First-principles data

1. I6 Li2 Se1 (space group R-3, rhombohedral), free-standing 2D crystal, 3 layers thick: MS0 CBM depth below vacuum 4.46 eV